Calculated properties

| formula | symmetry | system | theory | remark | substitution energy [eV] |
|---|---|---|---|---|---|
| Cd2Zn4S3Te3 | P3m1 | Sb substituting for Cd (next to 3 S and 1 Te), 1 in 8 | DFT-HSE06 | - | 2.81 |
| trigonal ZrHf2C2N | P3m1 | molybdenum-for-hafnium substitution (next to 3 C and 3 N), 1 out of 8 | r²SCAN+SOC | - | 3.10 |
| hexagonal Na3TeH | P63/mmc | phosphorus-for-tellurium substitution, 1 out of 6 | PBEsol+D3(BJ) | doubtful: it includes the strain energy of another functional's geometry | 2.99 |
| monoclinic BiBa2KO | P2/m | sulfur-for-oxygen substitution, 1 out of 6 | DFT-r2SCAN | - | 1.54 |
| orthorhombic Ga3Sc4Ge | Pmm2 | tin-for-gallium substitution (site 1 of 3), 1 out of 12 | rev-vdW-DF2 | doubtful: it includes the strain energy of another functional's geometry | 0.17 |
| ScAg3As2O8 | C2/m | N substituting for O (site 1 of 3), 1 in 16 | r²SCAN+rVV10 | - | 4.44 |
| Na2TaBiO6 | R3 | Cd substituting for Na (site 2 of 2), 1 in 8 | DFT-HSE06 | doubtful: it includes the strain energy of another functional's geometry | 1.66 |
| monoclinic Zn2SrK2S4 | C2/m | antimony-for-sulfur substitution (3-fold site), 1 out of 24 | MACE-MPA-0 (machine-learned potential) | - | 2.32 |
| orthorhombic ZnCo3Y2Ge4 | C222 | lutetium-for-yttrium substitution, 1 out of 6 | BEEF-vdW | doubtful: it includes the strain energy of another functional's geometry | 0.41 |
| tetragonal Cu4HfSc5 | P4/mmm | tantalum-for-hafnium substitution, 1 out of 4 | DFT-PBEsol | - | 0.39 |
| monoclinic Cr3N2 | C2/m | carbon-for-nitrogen substitution (site 2 of 3), 1 out of 18 | r²SCAN+rVV10 | doubtful: it includes the strain energy of another functional's geometry | 0.94 |
| arsenopyrite-type iridium dinitride | - | ruthenium-for-iridium substitution, 1 out of 12 | DFT-r2SCAN | - | 0.04 |
| orthorhombic Al4N3P | Cmc21 | carbon-for-nitrogen substitution (site 1 of 2), 1 out of 18 | r²SCAN+D4 | doubtful: it includes the strain energy of another functional's geometry | 3.78 |
| monoclinic Hf3S2SeTe3 | Cm | bismuth-for-hafnium substitution (next to 2 S, 1 Se and 3 Te), 1 out of 9 | vdW-DF | doubtful: it includes the strain energy of another functional's geometry | 3.17 |
| trigonal SnNbZrS6 | P3m1 | selenium-for-sulfur substitution (site 5 of 6), 1 out of 24 | r²SCAN+D3(BJ) | - | 0.33 |
| hexagonal In2Pt3 | P63/mmc | hafnium-for-indium substitution (site 2 of 3), 1 out of 16 | r²SCAN+SOC | doubtful: it includes the strain energy of another functional's geometry | -1.14 |